Relaxed structures from a DFT study of interstitial H near the interface of SiO2 on GaN(1-100)

They can include metastable forms and reference structures, such as a clean host or a free molecule. Learned potentials proposed many of the starting structures, and made any amorphous part.

A periodic cell (Ga80H5N80O70Si35, charge -1), relaxed in r2SCAN:
270
Lattice="12.7344 0 0 0 10.3688 0 -0.7418 0.9081 25.2844" pbc="T T T"
N 10.893 4.714 0.405
Ga 10.909 2.737 0.596
N 4.581 4.857 0.625
Ga 1.395 8.053 0.611
N 10.845 9.899 0.626
N 1.481 10.041 0.58
Ga 1.411 2.796 0.688
N 7.714 4.628 0.692
N 1.408 4.75 0.666
Ga 10.938 7.947 0.651
Ga 7.747 8.035 0.71
Ga 4.599 2.894 0.799
Ga 4.552 8.08 0.82
N 4.623 10.033 0.837
Ga 7.737 2.711 0.939
N 7.709 10.003 0.913
Ga 12.526 0.23 1.474
Ga 9.34 5.385 1.548
Ga 12.489 5.419 1.466
N 12.516 2.19 1.566
Ga 2.973 5.499 1.599
N 9.35 7.331 1.633
N 12.553 7.358 1.566
Ga 2.976 0.291 1.72
N 2.995 2.243 1.674
N 9.404 2.17 1.715
Ga 6.173 5.441 1.661
N 2.922 7.44 1.68
N 6.164 7.384 1.692
Ga 9.368 0.222 1.75
Ga 6.154 0.282 1.849
N 6.118 2.223 1.831
N 12.508 4.792 3.341
N 12.534 9.91 3.273
Ga 12.515 2.827 3.422
N 2.99 4.831 3.428
N 9.337 4.796 3.41
Ga 12.535 7.989 3.409
Ga 9.354 2.845 3.51
Ga 2.991 2.876 3.493
N 6.157 4.813 3.497
Ga 6.162 8.017 3.535
Ga 9.372 8 3.482
Ga 2.928 8.054 3.518
N 2.935 10.006 3.526
Ga 6.153 2.86 3.612
N 6.153 9.963 3.619
N 9.392 9.953 3.551
Ga 1.359 5.42 4.339
Ga 10.946 5.412 4.345
Ga 1.248 0.282 4.436
Ga 11.077 0.259 4.442
N 7.771 2.192 4.449
N 10.921 2.242 4.386
N 1.403 2.267 4.352
Ga 7.772 5.438 4.393
Ga 4.551 5.459 4.404
N 1.357 7.365 4.418
N 4.541 7.403 4.431
N 7.769 7.381 4.427
N 10.963 7.355 4.394
Ga 7.794 0.23 4.459
Ga 4.524 0.251 4.464
N 4.548 2.207 4.459
H 12.537 0.855 5.269
Ga 1.359 2.83 6.21
Ga 10.95 2.825 6.23
N 1.372 4.79 6.199
N 4.566 4.791 6.24
N 7.762 4.781 6.233
N 10.936 4.785 6.205
Ga 10.947 7.98 6.246
Ga 4.553 2.837 6.274
Ga 7.773 2.826 6.271
Ga 1.388 7.986 6.264
Ga 4.55 8.019 6.276
Ga 7.762 8.012 6.267
N 1.449 9.899 6.272
N 10.883 9.894 6.279
N 4.565 9.967 6.284
N 7.75 9.961 6.286
Ga 2.959 5.418 7.145
Ga -0.2 10.615 7.054
N 2.953 2.186 7.152
N 6.166 2.196 7.173
N 9.359 2.184 7.189
N 12.522 2.222 7.191
Ga 6.168 5.424 7.153
Ga 9.356 5.408 7.158
Ga 12.521 5.412 7.152
N 9.352 7.348 7.174
N -0.196 7.356 7.211
N 2.975 7.358 7.222
N 6.152 7.373 7.178
Ga 2.97 10.592 7.182
Ga 6.155 10.607 7.169
Ga 9.351 10.588 7.176
Ga -0.222 2.837 8.996
Ga 2.959 2.827 8.968
Ga 6.168 2.837 8.996
Ga 9.348 2.825 9.023
N -0.218 4.795 9.009
N 2.957 4.785 8.985
N 6.172 4.79 9
N 9.355 4.776 9.008
Ga -0.179 8.03 9.042
Ga 6.145 8.013 9.012
Ga 9.37 8.014 8.991
N -0.202 9.973 8.966
N 2.972 9.965 9.021
N 6.148 9.963 8.999
N 9.343 9.967 9.018
Ga 2.962 8.021 9.063
N 1.374 2.173 9.874
N 4.569 2.183 9.875
Ga 4.559 5.437 9.88
Ga 7.771 5.403 9.938
Ga 1.371 5.456 9.912
N 7.765 7.355 9.875
Ga 1.371 10.575 9.922
Ga 4.557 10.591 9.925
Ga 7.737 10.622 9.89
Ga 10.959 10.604 9.896
N 7.742 2.209 9.964
N 10.933 2.196 9.956
Ga 10.933 5.415 9.952
N 4.555 7.386 9.997
N 10.956 7.368 9.955
N 1.402 7.399 10.086
Ga 1.381 2.868 11.64
Ga 4.553 2.845 11.667
N 1.364 4.833 11.728
N 4.564 4.803 11.689
Ga 7.775 8.034 11.653
N 7.72 9.979 11.694
N 10.952 9.954 11.727
Ga 7.717 2.833 11.818
Ga 10.94 2.846 11.782
N 7.788 4.776 11.807
N 10.909 4.796 11.811
Ga 10.96 8.007 11.769
N 1.386 9.933 11.762
N 4.536 9.958 11.75
Ga 4.578 8.023 11.854
Ga 1.41 8.014 12.007
N 2.953 2.228 12.531
N -0.161 2.147 12.621
N 6.254 7.335 12.628
Ga 9.332 10.582 12.596
N 6.09 2.142 12.732
N 9.338 2.147 12.656
Ga 2.985 5.413 12.66
Ga 6.149 5.378 12.659
N 9.325 7.422 12.659
Ga -0.2 10.545 12.692
Ga 6.136 10.546 12.684
Ga 2.957 10.613 12.724
Ga -0.213 5.368 12.754
Ga 9.346 5.44 12.81
N -0.24 7.322 12.914
N 3.106 7.367 13.123
H 9.365 2.421 13.64
Si 0.037 2.762 14.248
Si 2.895 2.865 14.17
O 5.992 4.414 14.197
O 2.887 4.452 14.168
O 6.103 9.54 14.214
O 9.176 9.776 14.2
H 2.87 10.288 14.202
Si 5.756 2.841 14.332
O -0.191 4.344 14.265
Si 6.38 7.967 14.271
Si 9.226 8.18 14.263
O -0.227 9.619 14.278
Si 12.155 8.076 14.515
O 9.468 5.034 14.592
O 1.508 2.304 14.795
O 4.273 2.358 14.836
Si 3.637 7.479 14.894
O 7.839 7.601 14.907
O 5.218 7.083 14.972
O 10.612 7.751 14.955
O 11.649 1.928 15.062
O 6.675 2.152 15.435
O 3.681 8.919 15.69
O 0.175 7.385 15.762
O 2.858 6.449 15.865
Si 9.363 4.719 16.163
O 7.903 4.144 16.52
Si 11.373 2.305 16.603
O 10.387 3.551 16.615
Si 7.275 2.706 16.822
O 8.26 1.487 17.135
O 9.616 5.89 17.248
O 0.044 2.733 17.264
Si 3.901 9.177 17.291
O 10.789 1.046 17.43
Si 0.103 7.601 17.378
Si 2.792 6.428 17.495
O 0.405 9.182 17.569
O 2.803 10.312 17.664
O 1.249 6.605 17.951
O 3.637 7.725 17.98
O 5.296 9.644 18
O 6.3 2.951 18.07
Si 9.365 1.09 18.202
O 3.425 5.111 18.182
O 11.485 7.309 18.193
Si 1.44 10.003 18.485
Si 10.123 6.552 18.626
Si 0.433 2.52 18.816
O 9.028 10.037 18.808
O 0.815 0.981 19.075
O 1.643 3.483 19.135
O 8.941 7.524 19.14
O 9.399 2.255 19.33
O 4.149 2.804 19.375
Si 3.11 4.029 19.357
Si 5.737 2.565 19.524
Si 5.632 9.855 19.602
O 1.826 9.013 19.676
O 11.94 2.955 19.75
Si 8.557 8.911 19.848
O 6.048 1.026 19.853
O 10.439 5.611 19.931
O 6.94 8.987 20.049
Si 10.59 2.403 20.425
O 4.309 9.561 20.512
O 6.378 3.438 20.734
O 3.152 4.663 20.832
Si 2.912 8.772 20.828
O 10.897 0.912 20.931
O 3.3 7.224 20.874
O 8.166 5.338 21.149
O 5.483 5.849 21.216
O 9.427 9.105 21.216
Si 9.768 5.091 21.326
O 10.09 3.507 21.485
Si 6.689 4.805 21.541
Si 3.885 5.9 21.53
O 12.065 8.996 21.772
Si 10.72 9.921 21.792
O 2.07 9.139 22.144
O 10.356 5.78 22.7
Si 0.589 9.297 22.792
O 3.478 5.833 23.104
O 0.335 10.888 23.099
O 6.69 4.689 23.161
O 10.536 10.456 23.294
O 2.649 0.903 23.83
O 8.209 11.056 23.811
O 8.27 6.605 23.92
O 5.435 11.081 23.898
Si 9.876 6.479 24.1
O 5.633 6.837 24.112
Si 6.898 5.866 24.25
O 0.551 8.437 24.152
Si 9.74 1.051 24.282
Si 1.115 1.298 24.256
O 10.084 2.618 24.354
O 0.803 2.863 24.357
Si 4.044 6.651 24.372
O 10.423 7.948 24.352
Si 4.039 1.316 24.511
O 4.087 2.913 24.538
O 3.488 8.133 24.524
H 7.051 8.736 24.486
Si 6.868 1.182 24.555
O 6.956 2.757 24.656
H 0.697 5.998 24.986

A periodic cell (Ga80H5N80O70Si35, charge +1), relaxed in HSE06:
270
Lattice="12.7344 0 0 0 10.3688 0 -0.7418 0.9081 25.2844" pbc="T T T"
N 10.89 4.708 0.411
Ga 10.9 2.736 0.58
N 4.578 4.843 0.623
Ga 10.93 7.945 0.644
Ga 1.393 8.059 0.595
N 10.85 9.897 0.644
N 1.462 10.046 0.597
Ga 1.405 2.805 0.673
N 7.714 4.619 0.693
N 1.396 4.76 0.661
Ga 7.739 8.026 0.692
Ga 4.598 2.888 0.788
Ga 4.555 8.066 0.796
N 4.625 10.018 0.823
Ga 7.731 2.705 0.928
N 7.698 9.994 0.904
Ga 12.472 5.442 1.435
Ga 12.515 0.247 1.472
Ga 9.336 5.37 1.532
N 12.511 2.196 1.562
Ga 6.174 5.433 1.639
Ga 2.978 5.498 1.563
N 9.345 7.319 1.625
N 12.551 7.392 1.589
Ga 9.346 0.221 1.714
Ga 2.991 0.289 1.669
N 2.984 2.239 1.672
N 9.403 2.165 1.719
N 2.919 7.438 1.674
N 6.159 7.376 1.685
Ga 6.149 0.277 1.828
N 6.114 2.215 1.827
N 12.48 4.795 3.322
Ga 12.485 2.841 3.386
N 2.993 4.82 3.409
N 9.345 4.784 3.412
Ga 12.522 8.025 3.415
N 12.533 9.992 3.371
Ga 9.365 2.83 3.509
Ga 2.992 2.871 3.477
N 6.154 4.811 3.487
Ga 2.947 8.044 3.495
Ga 6.162 8.008 3.516
Ga 9.346 7.979 3.457
N 9.352 9.937 3.521
N 2.956 10.004 3.496
Ga 6.155 2.861 3.596
N 6.146 9.957 3.606
Ga 1.348 5.371 4.24
Ga 1.35 0.356 4.287
Ga 10.933 5.434 4.334
Ga 7.769 0.235 4.447
Ga 10.958 0.232 4.373
Ga 4.542 0.256 4.45
N 7.775 2.195 4.446
N 10.959 2.187 4.403
N 1.356 2.295 4.362
Ga 7.768 5.428 4.384
Ga 4.557 5.458 4.389
N 1.356 7.351 4.382
N 4.535 7.403 4.425
N 7.763 7.373 4.419
N 10.96 7.383 4.389
N 4.54 2.209 4.452
H 1.379 9.249 6.093
Ga 10.917 2.83 6.225
Ga 1.362 2.877 6.217
N 4.589 4.791 6.224
N 7.761 4.789 6.228
N 10.908 4.781 6.185
N 1.362 4.901 6.195
Ga 10.948 8.018 6.227
N 10.957 9.973 6.223
N 1.368 10.25 6.189
Ga 4.577 2.843 6.263
Ga 7.767 2.833 6.269
Ga 1.37 7.298 6.261
Ga 4.552 8.028 6.261
Ga 7.758 8.015 6.255
N 4.538 9.98 6.274
N 7.759 9.965 6.27
Ga 2.995 0.31 7.19
Ga 12.481 0.301 7.183
N 6.166 2.194 7.166
N 9.353 2.191 7.184
N 2.955 2.258 7.151
N 12.514 2.251 7.158
Ga 12.428 5.349 7.202
Ga 3.04 5.353 7.192
Ga 6.181 5.435 7.157
Ga 9.339 5.429 7.159
N 2.988 7.336 7.223
N 12.495 7.331 7.226
N 6.146 7.386 7.166
N 9.366 7.38 7.155
Ga 6.158 10.606 7.165
Ga 9.354 10.604 7.161
Ga -0.229 2.831 9.012
Ga 2.964 2.833 9.002
Ga 6.167 2.84 8.999
Ga 9.341 2.834 9.027
N -0.228 4.782 9.026
N 2.96 4.784 9.007
N 6.169 4.795 8.992
N 9.354 4.786 8.997
Ga 6.145 8.017 9.012
Ga 9.368 8.016 8.993
N -0.206 9.971 8.98
N 2.955 9.976 8.982
N 6.145 9.966 8.983
N 9.353 9.971 8.988
Ga -0.18 8.021 9.073
Ga 2.954 8.03 9.073
N 1.368 2.172 9.869
N 4.57 2.18 9.873
N 10.928 2.195 9.948
Ga 4.571 5.444 9.901
Ga 7.768 5.404 9.947
Ga 1.369 5.459 9.929
N 7.764 7.357 9.861
Ga 1.378 10.579 9.945
Ga 4.558 10.589 9.92
Ga 7.737 10.624 9.88
Ga 10.938 10.604 9.921
N 7.741 2.212 9.953
Ga 10.915 5.416 9.977
N 4.548 7.394 9.981
N 10.953 7.37 9.954
N 1.399 7.403 10.076
Ga 4.557 2.841 11.68
Ga 1.375 2.868 11.654
N 1.361 4.832 11.726
N 4.564 4.799 11.69
Ga 7.773 8.032 11.651
N 10.948 9.95 11.727
N 4.531 9.954 11.729
N 7.721 9.976 11.672
Ga 7.713 2.831 11.823
Ga 10.938 2.845 11.793
N 7.787 4.773 11.8
N 10.903 4.793 11.815
Ga 10.957 8.003 11.786
N 1.384 9.928 11.758
Ga 4.576 8.021 11.858
Ga 1.413 8.011 12.037
N 2.95 2.222 12.521
N -0.165 2.143 12.617
N 9.336 2.142 12.644
N 6.251 7.329 12.608
N 9.319 7.419 12.649
Ga 9.323 10.578 12.598
N 6.093 2.134 12.726
Ga 2.985 5.407 12.669
Ga 6.149 5.373 12.666
Ga -0.203 10.545 12.699
Ga 6.136 10.542 12.671
Ga 2.96 10.612 12.723
Ga -0.215 5.366 12.764
Ga 9.338 5.439 12.826
N -0.242 7.319 12.91
N 3.1 7.365 13.104
H 9.363 2.41 13.628
Si 2.894 2.852 14.169
O 2.882 4.436 14.16
O 5.986 4.396 14.184
O 6.094 9.528 14.184
O 9.156 9.769 14.188
H 2.879 10.265 14.201
Si 0.037 2.754 14.254
Si 5.757 2.828 14.338
O -0.182 4.333 14.255
Si 6.373 7.96 14.257
Si 9.215 8.177 14.259
O -0.223 9.608 14.264
Si 12.149 8.074 14.521
O 9.458 5.04 14.595
O 1.507 2.286 14.779
O 4.272 2.339 14.815
O 5.21 7.066 14.934
Si 3.636 7.48 14.895
O 7.828 7.595 14.887
O 10.604 7.754 14.934
O 11.647 1.925 15.055
O 6.665 2.146 15.445
O 3.701 8.913 15.683
O 2.848 6.447 15.842
O 0.16 7.383 15.761
Si 9.351 4.714 16.168
O 7.891 4.137 16.505
Si 11.361 2.299 16.6
O 10.377 3.544 16.592
Si 7.266 2.706 16.833
O 8.245 1.488 17.151
O 0.027 2.726 17.263
O 9.601 5.877 17.256
Si 3.899 9.162 17.293
O 10.771 1.037 17.406
Si 0.096 7.584 17.382
Si 2.784 6.412 17.476
O 0.4 9.159 17.582
O 2.792 10.289 17.645
O 1.244 6.584 17.931
O 3.629 7.705 17.96
O 5.283 9.627 18.012
O 6.296 2.965 18.078
Si 9.362 1.083 18.2
O 3.418 5.094 18.151
O 11.479 7.285 18.186
Si 1.44 9.988 18.481
Si 10.114 6.546 18.627
Si 0.434 2.507 18.809
O 9.033 10.03 18.804
O 0.814 0.968 19.057
O 1.648 3.464 19.115
O 8.941 7.521 19.145
O 9.421 2.239 19.331
Si 3.104 4.03 19.34
O 4.154 2.819 19.393
Si 5.736 2.567 19.528
Si 5.63 9.856 19.606
O 1.842 9.013 19.679
O 6.042 1.027 19.844
O 11.956 2.938 19.761
Si 8.554 8.911 19.843
O 10.433 5.61 19.934
O 6.941 8.993 20.051
Si 10.602 2.398 20.427
O 4.314 9.573 20.529
O 6.387 3.424 20.747
O 3.124 4.692 20.803
Si 2.92 8.787 20.837
O 3.318 7.247 20.921
O 10.897 0.92 20.971
O 8.166 5.331 21.16
O 5.481 5.828 21.225
O 9.423 9.108 21.214
Si 9.766 5.082 21.318
O 10.097 3.504 21.483
Si 6.691 4.794 21.539
Si 3.882 5.895 21.52
O 12.057 8.99 21.779
Si 10.713 9.915 21.791
O 2.063 9.162 22.145
O 10.343 5.766 22.708
Si 0.584 9.295 22.784
O 3.492 5.798 23.103
O 0.313 10.88 23.116
O 6.705 4.694 23.167
O 10.525 10.418 23.313
O 2.629 0.9 23.849
O 8.212 11.044 23.829
O 5.429 11.073 23.891
O 8.272 6.627 23.956
Si 9.876 6.471 24.093
O 5.633 6.837 24.139
Si 6.902 5.87 24.244
O 0.554 8.439 24.152
Si 9.745 1.037 24.278
Si 1.096 1.298 24.251
O 10.092 2.598 24.364
O 0.788 2.859 24.362
Si 4.043 6.629 24.356
O 10.455 7.919 24.382
Si 6.861 1.173 24.54
Si 4.034 1.308 24.493
O 4.082 2.899 24.54
O 3.469 8.1 24.528
H 7.042 8.741 24.464
O 6.952 2.744 24.657
H 0.687 5.999 24.978

A periodic cell (Ga80H5N80O70Si35, charge +1), relaxed in HSE06:
270
Lattice="12.7344 0 0 0 10.3688 0 -0.7418 0.9081 25.2844" pbc="T T T"
N 10.886 4.712 0.408
Ga 10.893 2.74 0.58
N 4.568 4.834 0.636
Ga 10.904 7.946 0.603
Ga 1.386 8.055 0.576
N 10.845 9.899 0.637
N 1.457 10.04 0.597
Ga 1.404 2.801 0.675
N 7.706 4.617 0.698
N 1.395 4.754 0.661
Ga 7.725 8.025 0.697
Ga 4.592 2.878 0.803
Ga 4.544 8.059 0.813
N 4.612 10.01 0.838
Ga 7.726 2.703 0.934
N 7.691 9.992 0.909
Ga 12.472 5.423 1.443
Ga 12.511 0.263 1.461
Ga 9.331 5.371 1.531
N 12.533 7.381 1.537
N 12.506 2.203 1.559
Ga 6.167 5.426 1.649
Ga 2.967 5.477 1.582
N 9.338 7.321 1.62
Ga 9.342 0.221 1.714
Ga 2.975 0.284 1.683
N 2.976 2.23 1.684
N 9.4 2.165 1.72
N 2.886 7.422 1.702
N 6.146 7.372 1.697
Ga 6.142 0.273 1.837
N 6.109 2.21 1.836
N 12.505 4.787 3.331
Ga 12.446 8.08 3.296
Ga 12.5 2.819 3.399
N 2.993 4.803 3.422
N 9.35 4.788 3.41
N 12.523 10.005 3.358
Ga 2.979 2.84 3.498
Ga 9.367 2.833 3.512
N 6.156 4.81 3.495
Ga 6.157 8.006 3.527
Ga 9.338 7.98 3.457
Ga 2.98 8.057 3.489
N 9.351 9.937 3.52
N 2.95 9.982 3.511
Ga 6.154 2.858 3.606
N 6.143 9.953 3.613
Ga 1.375 5.312 4.31
Ga 10.945 5.423 4.333
Ga 10.95 0.245 4.38
Ga 1.343 0.269 4.372
N 1.355 2.221 4.377
N 7.777 2.197 4.446
N 10.96 2.196 4.406
Ga 4.558 5.441 4.406
Ga 7.773 5.428 4.391
N 4.513 7.393 4.439
N 7.76 7.375 4.422
N 10.977 7.387 4.373
Ga 7.77 0.237 4.453
Ga 4.546 0.257 4.468
N 4.54 2.206 4.461
N 1.247 7.332 4.451
H 0.4 7.143 5.004
Ga 1.371 2.838 6.228
Ga 10.946 2.847 6.234
N 1.378 4.8 6.185
N 4.57 4.808 6.239
N 7.774 4.797 6.229
N 10.952 4.807 6.189
Ga 10.959 8.036 6.233
N 1.385 10.016 6.223
N 10.962 9.982 6.217
Ga 7.776 2.842 6.271
Ga 4.567 2.854 6.278
Ga 4.574 8.034 6.285
Ga 7.772 8.022 6.262
N 4.554 9.98 6.279
N 7.769 9.973 6.273
Ga 1.447 8.116 6.411
Ga 2.966 5.433 7.145
Ga -0.211 0.264 7.17
Ga 2.977 0.278 7.183
N -0.21 2.211 7.155
N 2.962 2.219 7.151
N 6.172 2.208 7.163
N 9.367 2.207 7.178
Ga -0.205 5.431 7.152
Ga 6.181 5.436 7.157
Ga 9.368 5.432 7.154
N -0.171 7.399 7.186
N 2.994 7.392 7.23
N 6.167 7.388 7.169
N 9.384 7.386 7.15
Ga 6.166 10.62 7.169
Ga 9.369 10.621 7.161
Ga -0.215 2.849 8.989
Ga 9.353 2.845 9.024
Ga 2.971 2.851 8.982
Ga 6.177 2.85 8.998
N -0.208 4.809 8.985
N 2.965 4.808 8.971
N 6.182 4.804 8.99
N 9.366 4.796 8.991
Ga 6.16 8.026 9.016
Ga 9.382 8.027 8.991
N -0.194 9.975 8.988
N 2.967 9.982 8.995
N 6.156 9.976 8.984
N 9.366 9.983 8.985
Ga -0.173 8.028 9.076
Ga 2.982 8.039 9.101
N 1.378 2.189 9.859
N 4.577 2.196 9.866
N 7.752 2.221 9.948
N 10.944 2.211 9.938
Ga 4.573 5.448 9.883
Ga 7.781 5.414 9.94
Ga 1.381 5.466 9.915
N 7.78 7.368 9.858
N 10.963 7.376 9.948
Ga 1.388 10.594 9.946
Ga 4.566 10.605 9.918
Ga 7.75 10.634 9.879
Ga 10.954 10.62 9.915
Ga 10.938 5.421 9.955
N 4.572 7.398 9.99
N 1.411 7.411 10.08
Ga 1.384 2.879 11.644
Ga 7.785 8.042 11.649
Ga 4.564 2.853 11.673
N 1.371 4.841 11.715
N 4.571 4.809 11.678
N 4.543 9.966 11.729
N 7.733 9.987 11.67
N 10.959 9.961 11.722
Ga 7.723 2.841 11.818
Ga 10.951 2.857 11.782
N 7.797 4.783 11.793
N 10.916 4.805 11.8
Ga 10.968 8.013 11.781
N 1.394 9.939 11.759
Ga 4.59 8.032 11.862
Ga 1.423 8.022 12.034
N 2.958 2.233 12.515
N -0.155 2.154 12.61
N 9.348 2.153 12.637
N 6.264 7.338 12.609
N 9.332 7.428 12.646
Ga 9.336 10.589 12.594
N 6.102 2.146 12.72
Ga 2.995 5.417 12.658
Ga 6.158 5.383 12.655
Ga -0.193 10.555 12.697
Ga 2.971 10.624 12.721
Ga 6.147 10.553 12.67
Ga -0.204 5.376 12.753
Ga 9.351 5.448 12.814
N -0.233 7.33 12.906
N 3.111 7.374 13.103
H 9.377 2.425 13.62
Si 0.045 2.767 14.245
Si 2.9 2.866 14.161
O -0.178 4.345 14.246
O 2.888 4.45 14.151
O 5.993 4.409 14.175
O 6.106 9.537 14.182
O 9.169 9.778 14.184
H 2.893 10.281 14.2
Si 5.763 2.841 14.33
Si 6.385 7.969 14.257
Si 9.227 8.186 14.255
O -0.216 9.617 14.262
Si 12.158 8.082 14.517
O 9.459 5.043 14.585
O 1.514 2.301 14.774
O 4.278 2.355 14.81
O 5.221 7.078 14.936
Si 3.645 7.485 14.891
O 7.84 7.606 14.887
O 10.614 7.76 14.932
O 11.655 1.935 15.046
O 6.668 2.157 15.438
O 3.703 8.919 15.679
O 2.86 6.452 15.842
O 0.169 7.39 15.758
Si 9.353 4.719 16.157
O 7.894 4.143 16.504
Si 11.364 2.306 16.589
O 10.378 3.548 16.584
Si 7.268 2.712 16.827
O 8.244 1.49 17.143
O 9.605 5.883 17.246
O 0.027 2.733 17.258
Si 3.899 9.17 17.287
O 10.774 1.041 17.393
Si 0.099 7.589 17.379
Si 2.79 6.421 17.474
O 0.396 9.164 17.583
O 2.791 10.295 17.64
O 1.25 6.592 17.929
O 3.632 7.715 17.961
O 5.283 9.639 18.006
O 6.301 2.967 18.076
Si 9.365 1.084 18.186
O 3.423 5.105 18.155
O 11.483 7.283 18.186
Si 1.438 9.995 18.476
Si 10.115 6.547 18.619
Si 0.434 2.514 18.803
O 9.039 10.031 18.793
O 0.815 0.975 19.054
O 1.646 3.474 19.111
O 8.942 7.523 19.138
O 9.423 2.239 19.319
Si 3.103 4.035 19.337
O 4.151 2.822 19.384
Si 5.733 2.571 19.523
Si 5.631 9.861 19.6
O 1.841 9.021 19.675
O 6.037 1.032 19.846
O 11.955 2.944 19.757
Si 8.555 8.914 19.832
O 10.423 5.607 19.927
O 6.943 8.999 20.041
Si 10.601 2.4 20.417
O 4.317 9.569 20.525
O 6.376 3.429 20.745
O 3.124 4.689 20.806
Si 2.919 8.79 20.83
O 3.306 7.247 20.922
O 10.9 0.923 20.963
O 8.156 5.331 21.163
O 5.473 5.836 21.233
O 9.421 9.113 21.206
Si 9.756 5.079 21.31
O 10.088 3.501 21.475
Si 6.681 4.797 21.54
Si 3.874 5.897 21.523
O 12.054 8.995 21.773
Si 10.71 9.92 21.783
O 2.064 9.168 22.14
O 10.332 5.757 22.704
Si 0.583 9.296 22.774
O 3.479 5.8 23.107
O 0.308 10.878 23.118
O 6.688 4.693 23.169
O 10.517 10.427 23.305
O 8.203 11.045 23.832
O 2.626 0.887 23.855
O 5.42 11.066 23.902
O 8.259 6.62 23.958
Si 9.864 6.466 24.084
O 0.553 8.433 24.139
Si 6.887 5.866 24.248
O 5.616 6.835 24.152
Si 9.737 1.044 24.272
Si 1.094 1.294 24.251
O 10.435 7.921 24.348
O 10.084 2.604 24.362
O 0.79 2.854 24.366
Si 4.027 6.62 24.369
Si 6.853 1.172 24.546
Si 4.025 1.299 24.505
H 7.024 8.737 24.469
O 4.07 2.89 24.554
O 3.44 8.086 24.557
O 6.941 2.743 24.662
H 0.691 5.995 24.979
